Computed values

Calculations on V6AuAl (Pm-3, No. 200) with DFT (r2SCAN) yield a shear modulus of 77 GPa and a Young modulus of 196 GPa.
With DFT (r2SCAN), we obtain for Ni2SbTe (P-6m2) a B0 of 114 GPa.
Calculations on the (010) surface of ThOsB4 (Cmmm) with r2SCAN+rVV10 yield a work function of 3.04 eV.
Calculations on the (100) surface of Hf4TaN4 (I4/m) with DFT-LDA yield a work function of 3.39 eV.
With r2SCAN+rVV10, we obtain for GdHI2 (P63/mmc) a shear modulus of 16 GPa and a Young modulus of 41 GPa.
With DFT (r2SCAN), we obtain for the (001) La2Au surface (Pnma, No. 62) a surface energy σ of 0.83 J/m^2.
When GeSe2 (amorphous) is measured, the optical gap is 2.2 eV (optical absorption). Calculations on GeSe2 (germanium diselenide) (Fdd2, No. 43) with HSE06 with spin-orbit coupling yield a calculated E_gap of 2.42 eV.
With r2SCAN+rVV10, we obtain for Sc2(CN2)3 (R-3c) a D_calc of 2.38 g/cm³, a decomposition energy (negative if stable) of -56 meV/atom and a cohesive energy (E_coh) of 6.38 eV per atom.